First-principles data

Compound, System, Method, Remark, Result
a-InGaZnO4 at a low density of 5.53 g/cm³, "O atom (neighbours Zn at 2.04 Å (which has 5 O), Zn at 2.06 Å (4 O), In at 2.07 Å (5 O), In at 2.10 Å (5 O)), pristine structure from quench run 3, 1 eV line broadening, absolute energy scale set by the measured peak of ZnO", LAK with a full core hole on r2SCAN geometries, such values missed their lab check; a learned potential made the glass, oxygen K-edge XAS onset (0.25 Mb cross-section threshold) 531.70 eV; O K-edge XAS centroid (528–548 eV) 538.25 eV; energy of the 1st of 4 peaks in the oxygen K-edge X-ray absorption spectrum 533.4 eV; O K-edge NEXAFS peak energy (2nd peak out of 4) 535.0 eV; photon energy at the 3rd of 4 O K-edge absorption maxima 537.4 eV; energy position of peak 4 of 4 in the O K-edge X-ray absorption near-edge structure 544.9 eV
amorphous In-Ga-Zn oxide (In:Ga:Zn = 5:1:3), "O atom (neighbours In at 2.13 Å (which has 6 O), In at 2.16 Å (5 O), In at 2.27 Å (5 O), In at 2.28 Å (6 O)), defect-free, quenched sample 4, 1 eV broadening, energy scale calibrated to ZnO's measured peak", r2SCAN with a full core hole, such values missed their lab check; a learned potential made the glass, oxygen K-edge XAS onset (0.25 Mb cross-section threshold) 531.89 eV; O K-edge XAS centroid (528–548 eV) 537.84 eV; energy of the 1st of 2 peaks in the oxygen K-edge X-ray absorption spectrum 533.6 eV; O K-edge NEXAFS peak energy (2nd peak out of 2) 537.9 eV
amorphous In-Ga-Zn-O (In:Ga:Zn = 3:1:2), "O atom (neighbours Ga at 2.02 Å (which has 6 O), In at 2.17 Å (6 O), In at 2.19 Å (6 O), In at 2.22 Å (6 O)), pristine structure from quench run 3, 1 eV line broadening, absolute energy scale set by the measured peak of ZnO", r2SCAN with a full core hole, such values missed their lab check; a learned potential made the glass, oxygen K-edge XAS onset (0.25 Mb cross-section threshold) 531.95 eV; O K-edge XAS centroid (528–548 eV) 538.21 eV; energy of the 1st of 2 peaks in the oxygen K-edge X-ray absorption spectrum 534.3 eV; O K-edge NEXAFS peak energy (2nd peak out of 2) 538.4 eV
amorphous In-Ga-Zn oxide (In:Ga:Zn = 1:1:2), "O atom (neighbours Ga at 1.84 Å (which has 5 O), Zn at 1.91 Å (4 O), Zn at 1.97 Å (4 O)), defect-free, quenched sample 3, 1 eV broadening, energy scale calibrated to ZnO's measured peak", r2SCAN with half a core hole, such values missed their lab check; a learned potential made the glass, oxygen K-edge XAS onset (0.25 Mb cross-section threshold) 532.11 eV; O K-edge XAS centroid (528–548 eV) 539.03 eV; energy of the 1st of 4 peaks in the oxygen K-edge X-ray absorption spectrum 534.1 eV; O K-edge NEXAFS peak energy (2nd peak out of 4) 536.9 eV; photon energy at the 3rd of 4 O K-edge absorption maxima 541.0 eV; energy position of peak 4 of 4 in the O K-edge X-ray absorption near-edge structure 545.7 eV
amorphous In-Ga-Zn-O (In:Ga:Zn = 10:1:1), "O atom (neighbours In at 2.11 Å (which has 6 O), In at 2.12 Å (4 O), Zn at 2.13 Å (4 O), In at 2.28 Å (3 O); 3.35 Å from the defect) at an O vacancy (charge 0; the missing O was bonded to 3 In; nearest metals In at 1.3 Å, In at 1.9 Å, In at 2.5 Å, In at 3.6 Å and In at 3.6 Å), broadened by 1 eV, energy scale aligned to the experimental peak of ZnO", r2SCAN with a full core hole, such values missed their lab check; a learned potential made the glass; includes a lasting rearrangement of the glass, oxygen K-edge XAS onset (0.25 Mb cross-section threshold) 531.48 eV; O K-edge XAS centroid (528–548 eV) 538.12 eV; energy of the 1st of 2 peaks in the oxygen K-edge X-ray absorption spectrum 533.1 eV; O K-edge NEXAFS peak energy (2nd peak out of 2) 538.2 eV
amorphous In-Ga-Zn-O (In:Ga:Zn = 2:1:2), "O atom (of a hydroxyl; neighbours Ga at 1.91 Å (which has 4 O), Zn at 2.08 Å (5 O), In at 2.57 Å (6 O); H at 0.997 Å; 1.0 Å from the defect) at interstitial H (charge +1; as a hydroxyl; nearest metals Ga at 2.3 Å, Ga at 2.5 Å, Zn at 2.7 Å, Ga at 3.3 Å and In at 3.3 Å), broadened by 1 eV, energy scale aligned to the experimental peak of ZnO", r2SCAN with half a core hole, such values missed their lab check; a learned potential made the glass; includes a lasting rearrangement of the glass, oxygen K-edge XAS onset (0.25 Mb cross-section threshold) 534.00 eV; O K-edge XAS centroid (528–548 eV) 540.34 eV; energy of the 1st of 3 peaks in the oxygen K-edge X-ray absorption spectrum 537.9 eV; O K-edge NEXAFS peak energy (2nd peak out of 3) 540.0 eV; photon energy at the 3rd of 3 O K-edge absorption maxima 544.5 eV
amorphous In-Ga-Zn-O (In:Ga:Zn = 1:2:1), "O atom (of a hydroxyl; neighbours Ga at 1.87 Å (which has 4 O), In at 2.13 Å (5 O); H at 1.001 Å; 1.0 Å from the defect) at interstitial H (charge +1; as a hydroxyl; nearest metals In at 2.5 Å, Ga at 2.5 Å, In at 2.6 Å, Ga at 3.0 Å and Ga at 3.0 Å), broadened by 1 eV, energy scale aligned to the experimental peak of ZnO", r2SCAN with half a core hole, such values missed their lab check; a learned potential made the glass; includes a lasting rearrangement of the glass, oxygen K-edge XAS onset (0.25 Mb cross-section threshold) 533.68 eV; O K-edge XAS centroid (528–548 eV) 540.32 eV; energy of the 1st of 3 peaks in the oxygen K-edge X-ray absorption spectrum 539.8 eV; O K-edge NEXAFS peak energy (2nd peak out of 3) 541.3 eV; photon energy at the 3rd of 3 O K-edge absorption maxima 546.0 eV
amorphous In-Ga-Zn-O (In:Ga:Zn = 1:3:6), "O atom (of a hydroxyl; neighbours Ga at 1.99 Å (which has 4 O), Zn at 2.03 Å (4 O), Zn at 2.15 Å (4 O); H at 0.969 Å; 0.97 Å from the defect) at interstitial H (charge +1; as a hydroxyl; nearest metals Ga at 2.4 Å, Zn at 2.4 Å, Zn at 2.6 Å, Ga at 3.2 Å and Zn at 3.4 Å), broadened by 1 eV, energy scale aligned to the experimental peak of ZnO", r2SCAN with half a core hole, such values missed their lab check; a learned potential made the glass, oxygen K-edge XAS onset (0.25 Mb cross-section threshold) 534.44 eV; O K-edge XAS centroid (528–548 eV) 540.30 eV; energy of the 1st of 2 peaks in the oxygen K-edge X-ray absorption spectrum 539.4 eV; O K-edge NEXAFS peak energy (2nd peak out of 2) 543.7 eV
amorphous ternary oxide containing indium and gallium in a mole ratio of 1 to 1, "O atom (neighbours Ga at 1.84 Å (which has 4 O), In at 2.08 Å (6 O), In at 2.23 Å (7 O), In at 2.37 Å (6 O)), pristine structure from quench run 4, 1 eV line broadening, absolute energy scale set by the measured peak of ZnO", r2SCAN with a full core hole, such values missed their lab check; a learned potential made the glass, oxygen K-edge XAS onset (0.25 Mb cross-section threshold) 532.07 eV; O K-edge XAS centroid (528–548 eV) 538.56 eV; energy of the 1st of 2 peaks in the oxygen K-edge X-ray absorption spectrum 534.5 eV; O K-edge NEXAFS peak energy (2nd peak out of 2) 537.5 eV
amorphous In-Ga-Zn-O (In:Ga:Zn = 2:1:1), "O atom (neighbours Ga at 1.88 Å (which has 5 O), In at 2.07 Å (6 O), In at 2.20 Å (6 O)), pristine structure from quench run 1, 1 eV line broadening, absolute energy scale set by the measured peak of ZnO", r2SCAN with half a core hole, such values missed their lab check; a learned potential made the glass, oxygen K-edge XAS onset (0.25 Mb cross-section threshold) 531.35 eV; O K-edge XAS centroid (528–548 eV) 538.66 eV; energy of the 1st of 4 peaks in the oxygen K-edge X-ray absorption spectrum 533.9 eV; O K-edge NEXAFS peak energy (2nd peak out of 4) 536.0 eV; photon energy at the 3rd of 4 O K-edge absorption maxima 540.8 eV; energy position of peak 4 of 4 in the O K-edge X-ray absorption near-edge structure 542.5 eV
amorphous In-Ga-Zn oxide (In:Ga:Zn = 4:2:3), "O atom (neighbours In at 2.12 Å (which has 5 O), In at 2.16 Å (6 O), In at 2.25 Å (6 O), In at 2.37 Å (6 O)), defect-free, quenched sample 1, 1 eV broadening, energy scale calibrated to ZnO's measured peak", LAK with a full core hole on r2SCAN geometries, such values missed their lab check; a learned potential made the glass, oxygen K-edge XAS onset (0.25 Mb cross-section threshold) 531.43 eV; O K-edge XAS centroid (528–548 eV) 538.30 eV; energy of the 1st of 2 peaks in the oxygen K-edge X-ray absorption spectrum 532.9 eV; O K-edge NEXAFS peak energy (2nd peak out of 2) 540.1 eV
amorphous In-Ga-Zn-O (In:Ga:Zn = 3:1:1), "O atom (neighbours Zn at 2.00 Å (which has 4 O), In at 2.10 Å (5 O), In at 2.16 Å (6 O), In at 2.53 Å (6 O)), pristine structure from quench run 4, 1 eV line broadening, absolute energy scale set by the measured peak of ZnO", LAK with a full core hole on r2SCAN geometries, such values missed their lab check; a learned potential made the glass, oxygen K-edge XAS onset (0.25 Mb cross-section threshold) 531.44 eV; O K-edge XAS centroid (528–548 eV) 538.11 eV; energy of the 1st of 3 peaks in the oxygen K-edge X-ray absorption spectrum 533.6 eV; O K-edge NEXAFS peak energy (2nd peak out of 3) 536.3 eV; photon energy at the 3rd of 3 O K-edge absorption maxima 541.2 eV